Calculations on tetragonal Zn2CdInGa2 (P4mm) with vdW-DF3-opt2 (remark: doubtful) yield an energy of mixing ΔE_mix (reference states: ZnInGa and ZnCdGa, both in space group P4/nmm) of 2.727 meV per atom.